Computed values

Zr$_{2}$P$_{2}$TeSe in Imm2
functional: PET-OMat-S (machine-learned potential)
formation energy: -0.97 eV/atom

Si5Ge3 in P-43m
functional: OFR2
remark: doubtful: it includes the strain energy of another functional's geometry
formation energy: 0.01 eV/atom

Hg5S2Se2Te in Imm2
functional: LDA
formation energy: -0.20 eV/atom

HfWSi2C4 in P3m1
functional: AM05
formation energy: 0.14 eV/atom